First-principles data

## trigonal InBaP (space group P3m1, No. 156)
r2SCAN results
calculated band gap: 0.7 eV

## tetragonal GaInTe2 (space group P4/mmm, No. 123), at p = 3 GPa
AM05 results
calculated band gap: 0.0 eV

## rhombohedral SrB2SiO6 (space group R-3, No. 148)
HSE06 results
calculated band gap: 7.6 eV

## tetragonal ZrMgBaSe4 (space group P4/nbm, No. 125)
HSE06 results
calculated band gap: 3.3 eV